Formula; Space group; Case; Method; Remark; Result
LaHfSiB3O10; Pc; -; HSE; -; theoretical band gap 6.4 eV
Cs4Ge4Ta2O15; R-3m; -; HSE; -; theoretical least direct gap 4.85 eV
CuGaTeSe; I212121; -; a learned potential, on slabs that it relaxed and DFT didn't; -; "mean surface energy of the equilibrium shape, from slabs that a learned potential relaxed and DFT didn't 0.52 J/m²; share of the equilibrium shape on its main form of face, from slabs that a learned potential relaxed and DFT didn't 26 %; flatness of the equilibrium shape, from slabs that a learned potential relaxed and DFT didn't 1.06; elongation of the equilibrium shape, from slabs that a learned potential relaxed and DFT didn't 1.13; sphericity of the equilibrium shape, from slabs that a learned potential relaxed and DFT didn't 0.93"
YB6(111) slab; Pm-3m; -; RPBE; -; adsorption energy of whole N2 in RPBE -0.12 eV
Fe2Rh3Zn(10-12) slab; P-3m1; -; r²SCAN; -; work function 4.7 eV
Hf3CO4; Pnma; -; r²SCAN; -; "shear modulus 113 GPa; Young's modulus 290 GPa"
SiB6CP6(10-11) slab; R3m; -; r2SCAN+rVV10; may be polar; surface energy 2.7 J/m²
KMg3In5Te12; P1; -; r2SCAN+rVV10; -; "density 4.81 g/cm³; cohesive energy 2.95 eV/atom"
Mg12Be12Al3Si22P47; P1; -; r²SCAN; -; electronic permittivity by r2SCAN 9.27
RbOH(010) slab; Cmc2_1; -; r²SCAN; -; ionization energy 3.9 eV
Ni2B; Fm-3m; (111) surface; r²SCAN; on (111), next to Ni; "barrier to splitting gaseous CH4 in r2SCAN 1.38 eV; barrier to splitting adsorbed CH4 in r2SCAN 1.47 eV; transition-state energy for splitting CH4 in r2SCAN 1.38 eV"
TbFeSi; P4/nmm; -; r²SCAN; -; volume 18 Å³ per atom
TiTaReAu; P4/nmm; -; GGA-PBEsol; -; formation energy -0.4 eV per atom
KTi3N4; R-3m; -; GGA-PBEsol; -; formation energy -1.5 eV per atom
Ni4N(100) slab; Pm-3m; -; r²SCAN; on the Ni side of (100), with the saddle 0.24 eV below the gas; barrier to splitting gaseous H2O in r2SCAN 0.00 eV
Rh7Au5Be10; Amm2; -; r²SCAN; -; bulk modulus 190 GPa
Ca4Ir2Si; P4/mmm; -; r²SCAN; -; theoretical band gap 0.0 eV
Na3Pt; P63/mmc; -; r2SCAN+rVV10; -; volume 23 Å³ per atom
Li6BaHf2Ti6O20; R-3; -; r2SCAN+U; -; "density 4.88 g/cm³; energy above competing phases 76 meV/atom"
La3AlSe6; Cmc21; -; r²SCAN; -; theoretical band gap 2.2 eV
TlScSiSeS3; P2_1; -; r²SCAN; -; formation energy -1.2 eV per atom
CsCu3Ge4Si3S12; P-43n; -; HSE; -; "theoretical least direct gap 3.10 eV; theoretical band gap with spin-orbit coupling 3.08 eV"
Ti2BN; Cmcm; -; r²SCAN; -; "density 4.98 g/cm³; cohesive energy 6.53 eV/atom; states at Fermi level 0.312 per eV per atom"
Bi25RuO40; R3; bands: r2scan, kelvin: 600; r2SCAN+DMFT on the frontier bands at 600 K; -; instantaneous local moment along one axis by DMFT on the frontier bands 3 μB